Calculated properties

crystal & space group & system & method & work function [eV] \\
\hline
rhombohedral Ru4V3Si (10-10) surface & R-3m & - & r²SCAN & 4.23 \\
rhombohedral CoV8 (2-1-13) surface & R-3 & - & r²SCAN & 4.66 \\
Fe3Pd4Cu & P4/mmm & (102) surface & r²SCAN & 4.42 \\
Fe13Ge2 & P-1 & (110) surface & GGA-PBEsol & 4.22 \\
Hf2NbAl & Cmcm & (001) surface & r²SCAN & 4.31 \\
IrO2 & P42/mnm & (101) surface & r²SCAN & 5.33 \\
orthorhombic NiLuC2 (100) surface & Amm2 & no spin & r²SCAN & 3.35 \\
rhombohedral Nb3O (11-23) surface & R-3c & - & r²SCAN & 4.13 \\
ScWTc2 & Fm-3m & (221) surface & r²SCAN & 3.83 \\
Fe6CoAl & P4/mmm & (111) surface & r²SCAN & 4.20 \\
orthorhombic RuY2 (001) surface & Pnma & - & r²SCAN & 3.00 \\
Sc2FeRu2Rh3B2 & Pbam & (011) surface & r²SCAN & 3.81 \\